Relaxed structures from a DFT study of interstitial Na at the coherent twin boundary on (111) in BP (F-43m); a rotation twin

They can include metastable forms, forms that only their symmetry keeps from distorting, and reference structures, such as a clean host or a free molecule. Many lattices were held, and may come from another functional. Learned potentials proposed many of the starting structures, and made any amorphous part.

A periodic cell with the fault and a point defect at one site (168 B, 1 Na and 168 P atoms, charge +1), relaxed in r2SCAN:
337
Lattice="9.6139 -5.5506 0 0 11.1011 0 0 0 36.678" pbc="T T T"
P 4.806 -2.774 1.943
P 8.011 -2.774 1.943
P 0 0.001 1.943
P 3.204 0.001 1.943
P 6.409 0.001 1.943
P 1.602 2.776 1.943
P 4.806 2.776 1.943
P 8.011 2.776 1.943
P -0.001 5.551 1.943
P 3.204 5.552 1.943
P 6.409 5.552 1.943
P 1.602 8.327 1.943
B 6.409 -3.699 2.594
B 1.602 -0.924 2.594
B 4.807 -0.924 2.593
B 8.011 -0.924 2.594
B 0 1.851 2.594
B 3.204 1.851 2.594
B 6.409 1.851 2.594
B 1.602 4.626 2.594
B 4.807 4.627 2.594
B 8.011 4.626 2.594
B 0 7.402 2.594
B 3.204 7.402 2.594
P 6.409 -3.699 4.554
P 1.602 -0.924 4.554
P 4.807 -0.924 4.553
P 8.011 -0.924 4.554
P 0 1.852 4.554
P 3.204 1.852 4.554
P 6.409 1.852 4.554
P 1.602 4.627 4.553
P 4.807 4.627 4.554
P 8.011 4.627 4.554
P 0 7.402 4.554
P 3.204 7.402 4.554
B 8.011 -4.624 5.205
B 3.205 -1.849 5.205
B 6.409 -1.849 5.205
B 1.602 0.927 5.205
B 4.807 0.926 5.205
B 8.011 0.927 5.205
B 0 3.702 5.205
B 3.204 3.702 5.205
B 6.409 3.702 5.205
B 1.602 6.477 5.205
B 4.807 6.477 5.205
B 0 9.252 5.205
P 8.012 -4.623 7.164
P 3.205 -1.848 7.164
P 6.41 -1.848 7.164
P 1.603 0.927 7.164
P 4.808 0.927 7.164
P 8.012 0.927 7.164
P 0.001 3.702 7.164
P 3.205 3.702 7.164
P 6.41 3.702 7.164
P 1.603 6.478 7.164
P 4.808 6.478 7.164
P 0.001 9.253 7.164
B 4.808 -2.773 7.817
B 8.012 -2.773 7.817
B 0.001 0.002 7.817
B 3.205 0.002 7.816
B 6.41 0.002 7.817
B 1.603 2.777 7.817
B 4.808 2.777 7.817
B 8.012 2.777 7.817
B 0.001 5.552 7.817
B 3.205 5.552 7.817
B 6.41 5.553 7.817
B 1.603 8.328 7.817
P 4.808 -2.773 9.8
P 8.012 -2.773 9.8
P 0.001 0.002 9.8
P 3.205 0.002 9.799
P 6.41 0.002 9.8
P 1.603 2.777 9.8
P 4.808 2.777 9.8
P 8.012 2.778 9.8
P 0.001 5.552 9.8
P 3.205 5.552 9.8
P 6.41 5.552 9.8
P 1.603 8.328 9.8
B 8.012 -4.624 10.457
B 3.205 -1.848 10.457
B 6.41 -1.848 10.457
B 1.603 0.927 10.456
B 4.808 0.927 10.457
B 8.012 0.927 10.457
B 0.001 3.702 10.457
B 3.205 3.702 10.457
B 6.41 3.702 10.457
B 1.603 6.478 10.457
B 4.808 6.478 10.457
B 0.001 9.253 10.457
P 8.013 -4.624 12.413
P 3.206 -1.849 12.413
P 6.411 -1.849 12.414
P 1.604 0.926 12.413
P 4.808 0.926 12.413
P 8.013 0.927 12.413
P 0.002 3.702 12.413
P 3.206 3.702 12.413
P 6.41 3.702 12.414
P 1.604 6.477 12.414
P 4.808 6.477 12.413
P 0.001 9.253 12.413
B 6.411 -3.699 13.065
B 1.604 -0.923 13.066
B 4.808 -0.924 13.066
B 8.013 -0.924 13.065
B 0.002 1.851 13.066
B 3.205 1.851 13.066
B 6.41 1.851 13.065
B 1.604 4.627 13.066
B 4.808 4.627 13.065
B 8.013 4.627 13.066
B 0.001 7.402 13.065
B 3.206 7.402 13.065
P 6.411 -3.701 15.024
P 1.603 -0.924 15.025
P 4.808 -0.925 15.026
P 8.013 -0.925 15.024
P 6.41 1.85 15.024
P 0.001 1.85 15.025
P 3.205 1.85 15.025
P 1.603 4.626 15.026
P 4.807 4.626 15.024
P 8.012 4.626 15.026
P 0.001 7.402 15.024
P 3.206 7.402 15.024
B 4.809 -2.776 15.677
B 8.013 -2.775 15.677
B 0.001 0 15.679
B 3.205 0 15.679
B 6.411 0 15.677
B 1.603 2.775 15.679
B 4.807 2.775 15.677
B 8.011 2.775 15.677
B 0.001 5.552 15.677
B 3.206 5.552 15.677
B 6.409 5.55 15.677
B 1.603 8.327 15.677
P 4.81 -2.777 17.636
P 8.013 -2.776 17.635
P 3.206 -0.001 17.639
P 6.412 -0.002 17.636
P 1.603 2.776 17.639
P 4.806 2.774 17.635
P 8.009 2.773 17.636
P 6.406 5.548 17.636
P 0 5.554 17.636
P 3.205 5.554 17.636
P 1.603 8.327 17.636
P -0.001 11.1 17.639
B 3.209 -1.853 18.288
B 6.413 -1.853 18.29
B 1.602 0.925 18.295
B 4.811 0.922 18.288
B 8.012 0.925 18.294
B 0 3.705 18.288
B 3.205 3.705 18.288
B 6.406 3.698 18.29
B 9.61 3.697 18.288
B 1.602 6.479 18.29
B 4.807 6.475 18.294
B 8.007 6.473 18.288
P 6.415 -1.855 20.249
P 9.611 -1.84 20.245
P 4.817 0.92 20.245
P 3.206 3.71 20.245
P 6.402 3.695 20.249
P 9.604 3.692 20.245
P 1.602 6.482 20.249
P 8 6.47 20.245
P 3.213 9.243 20.245
P 1.601 0.924 20.257
P 8.011 0.924 20.256
P 4.806 6.474 20.256
B 9.599 -3.694 20.88
B 4.817 -0.932 20.901
B 8.01 -0.924 20.915
B 6.411 1.848 20.915
B 9.611 1.847 20.915
B 3.217 1.857 20.881
B 1.602 4.636 20.901
B 4.807 4.626 20.915
B 8 4.618 20.9
B 3.205 7.398 20.915
B 6.406 7.399 20.915
B 1.601 10.159 20.88
P 9.535 -3.658 22.819
P 3.28 1.893 22.821
P 1.601 10.085 22.819
P 4.862 -0.96 22.86
P 8.012 -0.917 22.882
P 6.416 1.842 22.882
P 9.603 1.844 22.881
P 4.804 4.634 22.881
P 7.953 4.591 22.86
P 1.601 4.689 22.86
P 3.213 7.395 22.882
P 6.4 7.393 22.882
B 7.978 -2.759 23.545
B 3.309 -0.063 23.5
B 6.421 0 23.546
B 9.604 0.009 23.546
B 4.837 2.792 23.545
B 8.005 2.761 23.546
B 1.601 2.895 23.5
B 9.506 5.487 23.5
B 3.212 5.559 23.547
B 6.394 5.551 23.547
B 1.601 8.287 23.545
B 4.81 8.311 23.546
Na 1.598 0.921 24.206
P 8.011 -2.777 25.514
P 6.424 -0.006 25.514
P 9.609 0.014 25.514
P 4.806 2.773 25.515
P 7.999 2.762 25.514
P 6.393 5.544 25.514
P 3.207 5.564 25.514
P 1.602 8.325 25.514
P 4.818 8.313 25.514
P 3.285 -0.048 25.576
P 1.601 2.867 25.576
P 9.531 5.501 25.577
B 6.412 -1.854 26.175
B 9.593 -1.823 26.193
B 4.841 0.927 26.193
B 8.011 0.923 26.175
B 3.224 3.727 26.193
B 6.405 3.697 26.175
B 9.598 3.666 26.193
B 1.601 6.477 26.175
B 4.806 6.474 26.175
B 7.975 6.477 26.193
B 3.219 9.218 26.193
B 1.601 0.923 26.306
P 6.408 -1.851 28.165
P 9.607 -1.845 28.177
P 1.602 0.924 28.231
P 4.816 0.926 28.177
P 8.011 0.924 28.164
P 3.211 3.706 28.177
P 6.41 3.699 28.165
P 9.611 3.689 28.178
P 1.602 6.473 28.165
P 4.807 6.474 28.164
P 8.002 6.477 28.178
P 3.207 9.24 28.177
B 8.007 -2.774 28.829
B 3.215 -0.007 28.839
B 6.413 -0.003 28.828
B 1.602 2.786 28.838
B 4.811 2.776 28.829
B 8.008 2.771 28.828
B 6.405 5.548 28.828
B 9.603 5.543 28.839
B -0.001 5.554 28.828
B 3.205 5.554 28.828
B 1.602 8.32 28.829
B 4.81 8.322 28.828
P 8.01 -2.775 30.788
P 3.21 -0.004 30.795
P 6.411 -0.002 30.787
P 1.602 2.781 30.795
P 4.808 2.775 30.788
P 8.009 2.773 30.787
P 6.407 5.549 30.787
P 9.608 5.546 30.795
P 0 5.552 30.787
P 3.205 5.552 30.787
P 1.602 8.323 30.788
P 4.809 8.323 30.787
B 9.612 -3.7 31.438
B 4.811 -0.928 31.441
B 8.013 -0.925 31.438
B 6.409 1.848 31.438
B 3.206 1.85 31.438
B 9.613 1.85 31.438
B 1.602 4.63 31.441
B 4.806 4.625 31.438
B 8.007 4.622 31.44
B 3.205 7.401 31.438
B 6.409 7.399 31.438
B 1.602 10.174 31.438
P 6.409 -3.701 33.399
P 9.613 -3.7 33.399
P 4.808 -0.926 33.401
P 8.011 -0.925 33.399
P 6.408 1.849 33.399
P 3.205 1.85 33.399
P 1.602 4.627 33.4
P 4.806 4.625 33.399
P 8.009 4.624 33.4
P -0.001 7.401 33.399
P 3.204 7.401 33.399
P 1.602 10.175 33.399
B 8.011 -4.626 34.049
B 3.205 -1.85 34.05
B 1.602 0.925 34.048
B 4.807 0.924 34.05
B 8.011 0.925 34.049
B 0 3.701 34.05
B 3.204 3.701 34.05
B 9.613 3.7 34.049
B 4.806 6.475 34.049
B 6.41 -1.851 34.05
B 6.408 3.7 34.05
B 1.602 6.477 34.05
P 8.011 -4.625 36.01
P 6.409 -1.85 36.011
P 3.204 -1.85 36.011
P 1.601 0.926 36.009
P 4.806 0.925 36.01
P 8.011 0.926 36.01
P -0.001 3.701 36.01
P 3.204 3.701 36.01
P 6.408 3.701 36.011
P 1.602 6.477 36.011
P 4.806 6.476 36.01
P -0.001 9.252 36.01
B 4.806 -2.775 36.661
B 8.011 -2.775 36.661
B 0 0.001 36.661
B 3.204 0.001 36.661
B 6.409 0.001 36.661
B 1.602 2.776 36.661
B 4.806 2.776 36.661
B 8.011 2.776 36.661
B -0.001 5.551 36.661
B 3.204 5.551 36.661
B 6.409 5.551 36.661
B 1.602 8.327 36.661

A periodic cell with the fault and a point defect at one site (168 B, 1 Na and 168 P atoms, charge +1), relaxed in r2SCAN:
337
Lattice="9.6139 -5.5506 0 0 11.1011 0 0 0 36.678" pbc="T T T"
P 8.01 -2.776 1.919
P 0.001 -0.001 1.918
P 3.205 -0.002 1.921
P 6.408 -0.001 1.918
P 9.612 -0.001 1.919
P 1.602 2.774 1.921
P 4.808 2.774 1.921
P 8.014 2.775 1.919
P 3.205 5.548 1.918
P 6.411 5.55 1.919
P 1.603 8.322 1.919
P 4.807 8.322 1.919
B 9.612 -3.701 2.572
B 4.807 -0.929 2.572
B 8.009 -0.925 2.572
B 3.205 1.849 2.576
B 6.412 1.85 2.572
B 1.601 4.625 2.572
B 4.809 4.625 2.572
B 8.015 4.626 2.572
B 0 7.399 2.576
B 3.205 7.396 2.572
B 6.409 7.399 2.576
B 1.603 10.172 2.572
P 6.41 -3.701 4.537
P 9.608 -3.698 4.531
P 4.808 -0.934 4.531
P 8.006 -0.922 4.531
P 3.206 1.849 4.538
P 6.417 1.853 4.531
P 1.597 4.629 4.531
P 4.814 4.629 4.531
P 8.019 4.628 4.531
P 0.001 7.4 4.537
P 3.205 7.393 4.531
P 1.602 10.168 4.532
B 8.011 -4.625 5.195
B 6.409 -1.853 5.195
B 9.605 -1.845 5.182
B 1.597 0.921 5.176
B 4.815 0.921 5.175
B 8.014 0.925 5.195
B 3.206 3.707 5.175
B 6.42 3.706 5.181
B 1.601 6.475 5.195
B 4.809 6.475 5.195
B 0.001 9.249 5.195
B 3.205 9.239 5.181
P 9.57 -1.824 7.138
P 1.556 0.899 7.125
P 4.855 0.899 7.124
P 6.454 3.727 7.137
P 3.206 3.756 7.125
P 3.205 9.201 7.138
P 8.008 -4.62 7.158
P 6.407 -1.856 7.159
P 8.016 0.931 7.159
P 1.596 6.477 7.158
P 4.814 6.477 7.158
P 0.003 9.245 7.158
B 8.001 -2.774 7.822
B 3.205 -0.097 7.784
B 6.431 -0.011 7.822
B 9.609 0.009 7.822
B 1.518 2.825 7.785
B 4.894 2.826 7.784
B 8.023 2.777 7.822
B 9.594 5.539 7.822
B 3.205 5.576 7.822
B 6.416 5.56 7.822
B 1.598 8.317 7.822
B 4.812 8.317 7.822
Na 3.208 1.852 8.756
P 7.992 -2.771 9.813
P 6.419 -0.004 9.81
P 9.602 0.016 9.813
P 8.032 2.78 9.813
P 9.606 5.547 9.811
P 3.205 5.562 9.811
P 6.423 5.567 9.812
P 1.596 8.308 9.812
P 4.814 8.308 9.813
P 3.205 -0.132 9.872
P 1.488 2.843 9.872
P 4.924 2.843 9.872
B 8.015 -4.615 10.478
B 6.4 -1.851 10.478
B 9.545 -1.809 10.511
B 1.582 0.914 10.487
B 4.828 0.915 10.487
B 8.009 0.936 10.478
B 3.205 3.726 10.487
B 6.48 3.742 10.511
B 1.596 6.47 10.478
B 4.814 6.469 10.478
B 3.205 9.172 10.511
B 0.01 9.25 10.478
P 8.012 -4.621 12.441
P 6.407 -1.849 12.44
P 1.598 0.925 12.445
P 4.811 0.925 12.445
P 8.011 0.929 12.441
P 3.205 3.707 12.445
P 1.6 6.476 12.441
P 4.809 6.476 12.441
P 0.003 9.252 12.441
P 9.597 -1.839 12.462
P 6.426 3.712 12.462
P 3.205 9.233 12.462
B 6.409 -3.698 13.093
B 9.61 -3.696 13.096
B 4.807 -0.928 13.096
B 8 -0.917 13.104
B 3.204 1.852 13.087
B 6.413 1.855 13.096
B 1.598 4.629 13.096
B 4.811 4.63 13.096
B 8.023 4.634 13.104
B 0 7.403 13.093
B 3.204 7.39 13.104
B 1.603 10.173 13.096
P 6.409 -3.698 15.056
P 9.613 -3.697 15.058
P 1.602 -0.924 15.058
P 4.807 -0.924 15.058
P 8.006 -0.92 15.063
P 3.204 1.852 15.053
P 6.41 1.853 15.058
P 1.601 4.628 15.058
P 4.808 4.628 15.058
P 8.016 4.63 15.062
P 0 7.403 15.056
P 3.204 7.397 15.062
B 4.807 -2.775 15.709
B 8.01 -2.772 15.709
B 0.002 0.004 15.712
B 3.204 0.002 15.707
B 6.406 0.003 15.712
B 9.612 0.003 15.709
B 1.602 2.777 15.706
B 4.807 2.777 15.706
B 8.013 2.778 15.709
B 3.204 5.55 15.712
B 6.411 5.553 15.709
B 1.602 8.326 15.709
P 4.807 -2.774 17.671
P 8.011 -2.773 17.671
P 0.001 0.003 17.672
P 3.204 0.003 17.67
P 6.408 0.003 17.672
P 1.602 2.777 17.669
P 4.806 2.777 17.669
P 8.012 2.777 17.67
P -0.001 5.553 17.671
P 3.204 5.551 17.672
P 6.409 5.553 17.67
P 1.602 8.327 17.671
B 8.011 -4.623 18.322
B 3.204 -1.848 18.32
B 6.408 -1.848 18.322
B 1.603 0.927 18.322
B 4.806 0.928 18.322
B 8.011 0.927 18.322
B 0 3.702 18.321
B 3.204 3.702 18.322
B 6.409 3.702 18.32
B 1.602 6.477 18.322
B 4.806 6.477 18.322
B 0 9.253 18.322
P 8.011 -4.624 20.283
P 3.204 -1.848 20.282
P 6.409 -1.848 20.283
P 1.602 0.927 20.283
P 4.806 0.927 20.283
P 8.011 0.927 20.283
P 0 3.702 20.282
P 3.204 3.702 20.283
P 6.409 3.702 20.282
P 1.602 6.478 20.283
P 4.806 6.477 20.283
P 0 9.253 20.283
B 6.409 -3.699 20.934
B 1.602 -0.923 20.934
B 4.806 -0.923 20.934
B 8.011 -0.923 20.934
B 0 1.852 20.934
B 3.204 1.852 20.935
B 6.409 1.852 20.934
B 1.602 4.627 20.934
B 4.806 4.627 20.934
B 8.011 4.627 20.934
B 0 7.403 20.934
B 3.204 7.403 20.934
P 6.409 -3.699 22.895
P 1.603 -0.924 22.895
P 4.807 -0.924 22.895
P 8.012 -0.924 22.895
P 0 1.851 22.895
P 3.205 1.851 22.896
P 6.409 1.851 22.895
P 1.603 4.626 22.895
P 4.807 4.626 22.895
P 8.012 4.626 22.895
P 0 7.402 22.895
P 3.205 7.402 22.895
B 4.807 -2.774 23.547
B 8.012 -2.774 23.547
B 0 0.001 23.546
B 3.205 0.001 23.547
B 6.409 0.001 23.546
B 1.602 2.776 23.547
B 4.807 2.776 23.547
B 8.012 2.776 23.547
B 0 5.552 23.547
B 3.205 5.552 23.546
B 6.409 5.552 23.547
B 1.602 8.327 23.547
P 4.808 -2.775 25.506
P 8.012 -2.775 25.506
P 0.001 0 25.506
P 3.205 0 25.507
P 6.41 0 25.506
P 1.603 2.775 25.506
P 4.808 2.775 25.507
P 8.012 2.775 25.506
P 0.001 5.551 25.506
P 3.205 5.551 25.506
P 6.41 5.551 25.506
P 1.603 8.326 25.506
B 8.012 -4.626 26.159
B 3.205 -1.85 26.16
B 6.41 -1.85 26.16
B 1.603 0.925 26.16
B 4.808 0.925 26.16
B 8.012 0.925 26.159
B 0.001 3.7 26.16
B 3.205 3.7 26.16
B 6.41 3.7 26.16
B 1.603 6.476 26.159
B 4.808 6.476 26.16
B 0.001 9.251 26.159
P 8.012 -4.627 28.143
P 3.205 -1.851 28.144
P 6.41 -1.851 28.144
P 1.603 0.924 28.144
P 4.808 0.924 28.143
P 8.012 0.924 28.143
P 0.001 3.699 28.144
P 3.205 3.699 28.143
P 6.41 3.699 28.144
P 1.603 6.475 28.143
P 4.807 6.474 28.144
P 0.001 9.25 28.143
B 4.808 -2.776 28.801
B 8.012 -2.777 28.801
B 0.001 -0.001 28.801
B 3.205 -0.001 28.801
B 6.41 -0.001 28.801
B 1.603 2.774 28.801
B 4.808 2.774 28.801
B 8.012 2.774 28.801
B 0.001 5.549 28.801
B 3.205 5.549 28.801
B 6.41 5.549 28.801
B 1.603 8.325 28.801
P 8.012 -2.777 30.758
P 3.205 -0.002 30.759
P 6.409 -0.002 30.759
P 1.602 2.774 30.759
P 4.807 2.773 30.759
P 8.012 2.773 30.758
P 0 5.549 30.758
P 3.205 5.548 30.759
P 6.409 5.549 30.758
P 1.602 8.324 30.758
P 4.807 8.324 30.758
P 0 11.099 30.759
B 4.807 -0.927 31.411
B 8.012 -0.927 31.411
B 0 1.849 31.411
B 3.205 1.848 31.411
B 6.409 1.849 31.411
B 1.602 4.624 31.411
B 4.807 4.624 31.411
B 8.012 4.624 31.411
B 0 7.399 31.411
B 3.205 7.399 31.411
B 6.409 7.399 31.411
B 1.603 10.174 31.411
P 4.806 -0.927 33.371
P 8.011 -0.927 33.371
P 0 1.848 33.371
P 3.204 1.848 33.371
P 6.409 1.848 33.371
P 1.602 4.623 33.371
P 4.807 4.623 33.371
P 8.011 4.623 33.371
P 0 7.399 33.371
P 3.204 7.398 33.371
P 6.409 7.399 33.371
P 1.602 10.174 33.371
B 6.409 -1.852 34.024
B 1.602 0.923 34.024
B 4.806 0.923 34.024
B 8.011 0.923 34.024
B 0 3.698 34.024
B 3.204 3.698 34.024
B 6.409 3.698 34.024
B 1.602 6.473 34.024
B 4.807 6.473 34.024
B 8.011 6.474 34.024
B 0 9.249 34.024
B 3.204 9.249 34.024
P 6.409 -1.852 35.984
P 1.603 0.923 35.984
P 4.806 0.923 35.984
P 8.011 0.923 35.984
P 0 3.698 35.985
P 3.204 3.698 35.984
P 6.409 3.699 35.985
P 1.602 6.473 35.984
P 4.807 6.473 35.984
P 8.012 6.474 35.984
P 0 9.249 35.984
P 3.204 9.249 35.985
B 8.011 -2.777 36.637
B 0.001 -0.001 36.637
B 3.205 -0.002 36.638
B 6.408 -0.002 36.637
B 1.602 2.773 36.638
B 4.807 2.773 36.638
B 8.012 2.773 36.637
B -0.001 5.549 36.638
B 3.204 5.548 36.637
B 6.41 5.549 36.637
B 1.602 8.323 36.637
B 4.807 8.323 36.637

A periodic cell with the fault and a point defect at one site (168 B, 1 Na and 168 P atoms, charge +1), relaxed in r2SCAN:
337
Lattice="9.6139 -5.5506 0 0 11.1011 0 0 0 36.678" pbc="T T T"
P 4.806 -2.775 1.922
P 8.01 -2.774 1.922
P -0.001 0.001 1.922
P 3.203 0 1.924
P 6.408 0.001 1.922
P 9.612 0 1.922
P 1.601 2.776 1.924
P 4.806 2.776 1.924
P 8.011 2.776 1.922
P 3.203 5.55 1.922
P 6.408 5.551 1.922
P 1.601 8.326 1.922
B 6.408 -3.7 2.574
B 9.612 -3.7 2.576
B 1.601 -0.925 2.576
B 4.806 -0.925 2.576
B 8.009 -0.924 2.574
B 3.204 1.851 2.578
B 6.408 1.851 2.576
B 9.613 1.851 2.575
B 1.601 4.626 2.576
B 4.806 4.626 2.576
B 8.012 4.627 2.574
B 3.204 7.4 2.574
P 6.408 -3.7 4.533
P 9.61 -3.699 4.535
P 4.806 -0.926 4.535
P 8.008 -0.923 4.532
P 3.203 1.851 4.539
P 6.41 1.851 4.535
P 9.612 1.851 4.533
P 1.599 4.627 4.535
P 4.807 4.628 4.535
P 8.013 4.628 4.532
P 3.203 7.398 4.532
P 1.6 10.174 4.535
B 8.008 -4.624 5.188
B 6.408 -1.851 5.188
B 9.608 -1.847 5.184
B 1.599 0.924 5.189
B 4.808 0.924 5.189
B 8.012 0.926 5.188
B 3.203 3.704 5.189
B 6.413 3.704 5.183
B 9.612 3.699 5.188
B 1.6 6.477 5.188
B 4.807 6.478 5.188
B 3.203 9.246 5.184
P 6.409 -1.853 7.147
P 9.601 -1.843 7.139
P 1.593 0.921 7.148
P 4.812 0.922 7.148
P 8.014 0.927 7.147
P 3.203 3.71 7.147
P 6.418 3.707 7.138
P 9.61 3.697 7.147
P 1.597 6.48 7.147
P 4.808 6.48 7.147
P 8.005 6.477 7.147
P 3.203 9.24 7.139
B 4.807 -2.774 7.811
B 8.008 -2.776 7.811
B 3.203 -0.013 7.778
B 6.42 -0.006 7.8
B 1.588 2.783 7.778
B 4.817 2.783 7.777
B 8.011 2.774 7.811
B 9.6 5.544 7.8
B -0.001 5.553 7.811
B 3.203 5.566 7.8
B 6.406 5.553 7.811
B 1.598 8.327 7.811
P 3.202 -0.088 9.741
P 1.523 2.821 9.74
P 4.883 2.822 9.739
P 4.815 -2.777 9.801
P 8.001 -2.78 9.801
P 6.466 -0.032 9.782
P 9.613 0.012 9.801
P 8.018 2.77 9.801
P 9.553 5.518 9.783
P 3.202 5.62 9.782
P 6.405 5.562 9.801
P 1.59 8.323 9.801
B 1.491 0.864 10.429
B 4.914 0.864 10.429
B 3.202 3.828 10.429
B 6.412 -1.862 10.472
B 9.579 -1.83 10.469
B 8.024 0.929 10.472
B 6.439 3.721 10.469
B 9.606 3.688 10.472
B 1.59 6.488 10.472
B 4.814 6.489 10.472
B 7.994 6.479 10.472
B 3.202 9.215 10.469
Na 3.204 1.853 11.126
P 6.418 -1.86 12.438
P 3.202 -1.849 12.437
P 9.611 -1.849 12.436
P 8.025 0.922 12.438
P 6.407 3.701 12.436
P 9.599 3.69 12.438
P 1.595 6.493 12.438
P 4.809 6.493 12.438
P 7.993 6.473 12.438
P 1.52 0.88 12.501
P 4.885 0.88 12.502
P 3.202 3.795 12.502
B 6.407 -3.699 13.098
B 9.576 -3.695 13.114
B 4.818 -0.957 13.115
B 8.012 -0.925 13.097
B 6.442 1.856 13.115
B 9.611 1.852 13.098
B 8.006 4.625 13.097
B 1.578 4.655 13.115
B 4.826 4.656 13.115
B 3.202 7.405 13.097
B 1.586 10.145 13.114
B 3.202 1.852 13.224
P 6.406 -3.699 15.065
P 9.6 -3.697 15.076
P 4.807 -0.934 15.076
P 8.009 -0.924 15.064
P 3.201 1.852 15.133
P 6.416 1.854 15.076
P 9.611 1.852 15.065
P 1.592 4.635 15.076
P 4.811 4.635 15.076
P 8.008 4.627 15.064
P 3.201 7.403 15.064
P 1.596 10.168 15.076
B 8.003 -2.771 15.724
B 3.201 -0.012 15.733
B 6.408 0 15.72
B 9.606 0.005 15.724
B 1.587 2.783 15.733
B 4.815 2.783 15.733
B 8.013 2.78 15.724
B 3.201 5.555 15.72
B 6.411 5.555 15.724
B 9.608 5.551 15.72
B 1.599 8.321 15.724
B 4.804 8.321 15.724
P 8.006 -2.772 17.685
P 3.202 -0.005 17.692
P 6.407 0.001 17.683
P 9.608 0.003 17.685
P 1.593 2.78 17.692
P 4.81 2.78 17.692
P 8.011 2.778 17.685
P 3.201 5.553 17.683
P 6.409 5.554 17.686
P 9.61 5.552 17.683
P 1.599 8.324 17.685
P 4.804 8.324 17.685
B 8.009 -4.623 18.336
B 6.405 -1.849 18.336
B 9.606 -1.846 18.339
B 1.598 0.926 18.335
B 4.805 0.926 18.335
B 8.008 0.928 18.336
B 3.201 3.703 18.335
B 6.41 3.705 18.339
B 9.612 3.702 18.336
B 1.598 6.476 18.336
B 4.804 6.476 18.336
B 3.201 9.247 18.339
P 8.009 -4.623 20.297
P 6.406 -1.848 20.297
P 9.609 -1.848 20.299
P 1.599 0.926 20.297
P 4.804 0.926 20.296
P 8.008 0.927 20.297
P 3.202 3.702 20.297
P 6.408 3.703 20.299
P 9.611 3.702 20.297
P 1.599 6.477 20.297
P 4.804 6.477 20.297
P 3.202 9.25 20.298
B 6.406 -3.699 20.947
B 9.611 -3.699 20.947
B 1.599 -0.924 20.947
B 4.804 -0.924 20.947
B 8.007 -0.923 20.948
B 3.202 1.852 20.946
B 6.406 1.852 20.947
B 9.611 1.852 20.947
B 1.599 4.627 20.947
B 4.804 4.627 20.947
B 8.01 4.628 20.948
B 3.202 7.401 20.948
P 6.407 -3.699 22.907
P 9.611 -3.699 22.908
P 1.6 -0.924 22.908
P 4.804 -0.924 22.908
P 8.008 -0.923 22.908
P 3.202 1.852 22.907
P 6.406 1.852 22.908
P 9.611 1.852 22.907
P 1.6 4.627 22.908
P 4.804 4.627 22.908
P 8.009 4.627 22.908
P 3.202 7.402 22.908
B 9.611 -5.549 23.559
B 4.804 -2.774 23.558
B 8.009 -2.774 23.558
B 3.202 0.001 23.558
B 6.406 0.002 23.559
B 9.611 0.001 23.558
B 1.6 2.777 23.558
B 4.804 2.777 23.558
B 8.009 2.777 23.558
B 3.202 5.552 23.559
B 6.407 5.552 23.558
B 1.6 8.327 23.558
P 9.612 -5.549 25.518
P 4.805 -2.774 25.517
P 8.009 -2.774 25.517
P 3.202 0.001 25.517
P 6.407 0.001 25.518
P 9.612 0.001 25.517
P 1.6 2.776 25.517
P 4.805 2.776 25.517
P 8.009 2.776 25.517
P 3.203 5.552 25.518
P 6.407 5.552 25.517
P 1.6 8.327 25.517
B 8.009 -4.624 26.17
B 3.202 -1.849 26.17
B 6.407 -1.849 26.17
B 9.612 -1.849 26.17
B 1.6 0.926 26.17
B 4.804 0.926 26.17
B 8.009 0.926 26.17
B 3.202 3.701 26.17
B 6.407 3.701 26.17
B 9.612 3.701 26.17
B 1.6 6.477 26.17
B 4.805 6.477 26.17
P 8.01 -4.625 28.153
P 3.203 -1.85 28.153
P 6.408 -1.85 28.153
P 9.613 -1.85 28.153
P 1.601 0.925 28.153
P 4.806 0.925 28.153
P 8.01 0.925 28.153
P 3.203 3.701 28.153
P 6.408 3.701 28.153
P 9.613 3.701 28.153
P 1.601 6.476 28.153
P 4.806 6.476 28.153
B 9.613 -5.55 28.809
B 4.806 -2.775 28.809
B 8.01 -2.775 28.809
B 3.203 0 28.809
B 6.408 0 28.809
B 9.613 0 28.809
B 1.601 2.776 28.809
B 4.806 2.776 28.809
B 8.01 2.776 28.809
B 3.204 5.551 28.809
B 6.408 5.551 28.809
B 1.601 8.326 28.809
P 4.806 -2.775 30.766
P 8.011 -2.775 30.766
P -0.001 0 30.766
P 3.204 0 30.766
P 6.409 0 30.766
P 1.602 2.775 30.766
P 4.806 2.775 30.766
P 8.011 2.775 30.766
P -0.001 5.55 30.766
P 3.204 5.55 30.766
P 6.409 5.55 30.766
P 1.602 8.326 30.766
B 6.409 -3.7 31.418
B 1.602 -0.925 31.418
B 4.806 -0.925 31.418
B 8.011 -0.925 31.418
B -0.001 1.85 31.418
B 3.204 1.85 31.418
B 6.409 1.85 31.418
B 1.602 4.625 31.418
B 4.806 4.625 31.418
B 8.011 4.625 31.418
B -0.001 7.401 31.418
B 3.204 7.401 31.418
P 6.409 -3.7 33.377
P 1.602 -0.925 33.377
P 4.806 -0.925 33.377
P 8.011 -0.925 33.377
P -0.001 1.85 33.377
P 3.204 1.85 33.377
P 6.409 1.85 33.377
P 1.602 4.626 33.377
P 4.806 4.625 33.377
P 8.011 4.625 33.377
P -0.001 7.401 33.377
P 3.204 7.401 33.377
B 8.011 -4.625 34.029
B 6.409 -1.85 34.029
B 3.204 -1.85 34.03
B 1.602 0.925 34.029
B 4.806 0.925 34.029
B 8.011 0.925 34.029
B 0 3.7 34.03
B 3.204 3.7 34.029
B 6.409 3.7 34.03
B 1.602 6.476 34.029
B 4.806 6.476 34.029
B 0 9.251 34.029
P 8.011 -4.625 35.989
P 3.204 -1.85 35.989
P 6.408 -1.85 35.989
P 1.602 0.926 35.989
P 4.806 0.926 35.989
P 8.01 0.926 35.989
P -0.001 3.701 35.989
P 3.204 3.7 35.989
P 6.408 3.701 35.989
P 1.601 6.476 35.989
P 4.806 6.476 35.989
P -0.001 9.251 35.989
B 4.806 -2.775 36.641
B 8.011 -2.775 36.641
B 0 0.001 36.641
B 3.204 0.001 36.642
B 6.408 0.001 36.641
B 1.602 2.776 36.642
B 4.806 2.776 36.642
B 8.011 2.776 36.641
B -0.001 5.551 36.641
B 3.204 5.551 36.641
B 6.408 5.551 36.641
B 1.602 8.326 36.641
